r²SCAN molecular dynamics predicts that the Hf PKA in hafnium oxide (P2₁/c baddeleyite, a < b < c, β = 99°, CN = 7 (O), 192-atom box at 0 K, primary knock-on aimed ~3° off [001], 31° from any bond direction, straight-line track 1.1 Å from the O atom lying 1.8 Å ahead) has a highest kinetic energy reached by any atom except the primary knock-on atom after a recoil of 35.7 eV of 3.2 eV, a highest kinetic energy reached by any atom except the primary knock-on atom after a recoil of 39.1 eV of 3.6 eV and a highest kinetic energy reached by any atom except the primary knock-on atom after a recoil of 42.8 eV of 4.9 eV.
r²SCAN molecular dynamics gives the As PKA in aluminum arsenide in F-43m, no. 216 (PKA coordinated by 4 Al, 144-atom supercell, 0 K, recoil direction [-0.2 -1 -0.57], 29° from the direction to a bonded neighbor, impact parameter 1.2 Å with the Al atom 2.1 Å ahead) a highest kinetic energy reached by any atom except the primary knock-on atom after a recoil of 6.91 eV of 2.0 eV, a highest kinetic energy reached by any atom except the primary knock-on atom after a recoil of 8.29 eV of 2.4 eV, a highest kinetic energy reached by any atom except the primary knock-on atom after a recoil of 9.95 eV of 2.8 eV, a highest kinetic energy reached by any atom except the primary knock-on atom after a recoil of 11.9 eV of 3.4 eV, a highest kinetic energy reached by any atom except the primary knock-on atom after a recoil of 14.3 eV of 4.0 eV and a highest kinetic energy reached by any atom except the primary knock-on atom after a recoil of 17.2 eV of 4.8 eV.
r²SCAN molecular dynamics predicts that the Ga PKA in gallium nitride in P6_3mc, no. 186 (wurtzite phase, recoil atom with 4 N bonds, 192-atom simulation cell, 0 K, recoil direction [-0.52 1 -0.48 0.13] at 41° to a bonded neighbour, trajectory missing the Ga atom 3.2 Å ahead by 0.5 Å) has a highest kinetic energy reached by any atom except the primary knock-on atom after a recoil of 35.7 eV of 10.6 eV, a highest kinetic energy reached by any atom except the primary knock-on atom after a recoil of 42.8 eV of 13.3 eV, a highest kinetic energy reached by any atom except the primary knock-on atom after a recoil of 46.9 eV of 15.0 eV and a highest kinetic energy reached by any atom except the primary knock-on atom after a recoil of 51.4 eV of 16.6 eV.
r²SCAN molecular dynamics predicts that the N PKA in boron nitride (hexagonal BN structure, bonded to 3 B, 192-atom cell at 0 K, at r2SCAN+rVV10's lattice, kicked about 3° off [0001], 88° from pointing at a bonded neighbour, on a line that passes 0.2 Å from the B atom 3.2 Å ahead) has a highest kinetic energy reached by any atom except the primary knock-on atom after a recoil of 11.9 eV of 1.1 eV, a highest kinetic energy reached by any atom except the primary knock-on atom after a recoil of 14.3 eV of 1.3 eV, a highest kinetic energy reached by any atom except the primary knock-on atom after a recoil of 17.2 eV of 1.9 eV, a highest kinetic energy reached by any atom except the primary knock-on atom after a recoil of 20.6 eV of 1.7 eV, a highest kinetic energy reached by any atom except the primary knock-on atom after a recoil of 24.8 eV of 4.1 eV and a highest kinetic energy reached by any atom except the primary knock-on atom after a recoil of 29.7 eV of 7.7 eV.
r²SCAN molecular dynamics predicts that a recoiling C atom in SiC in P63mc (4H polytype, on one of the polytype's inequivalent sites, bonded to 4 Si, 192-atom cell at 0 K, kicked about 3° off [0001], 68° from pointing at a bonded neighbour, on a line that passes 0.2 Å from the Si atom 3.1 Å ahead) has a highest kinetic energy reached by any atom except the primary knock-on atom after a recoil of 11.9 eV of 1.3 eV, a highest kinetic energy reached by any atom except the primary knock-on atom after a recoil of 14.3 eV of 1.7 eV, a highest kinetic energy reached by any atom except the primary knock-on atom after a recoil of 17.2 eV of 2.3 eV, a highest kinetic energy reached by any atom except the primary knock-on atom after a recoil of 20.6 eV of 4.3 eV, a highest kinetic energy reached by any atom except the primary knock-on atom after a recoil of 24.8 eV of 6.9 eV and a highest kinetic energy reached by any atom except the primary knock-on atom after a recoil of 29.7 eV of 10.1 eV.
r²SCAN molecular dynamics predicts that the Al PKA in aluminum antimonide in F-43m, no. 216 (PKA bonded to 4 Sb, 144-atom supercell, T = 0 K, recoil about 3° off [110] and 38° from the direction to a bonded neighbor, impact parameter 0.2 Å with the Al atom 4.4 Å ahead) has a highest kinetic energy reached by any atom except the primary knock-on atom after a recoil of 6.91 eV of 1.0 eV, a highest kinetic energy reached by any atom except the primary knock-on atom after a recoil of 8.29 eV of 1.6 eV, a highest kinetic energy reached by any atom except the primary knock-on atom after a recoil of 9.95 eV of 1.4 eV, a highest kinetic energy reached by any atom except the primary knock-on atom after a recoil of 10.9 eV of 1.7 eV, a highest kinetic energy reached by any atom except the primary knock-on atom after a recoil of 11.9 eV of 1.4 eV and a highest kinetic energy reached by any atom except the primary knock-on atom after a recoil of 14.3 eV of 2.0 eV.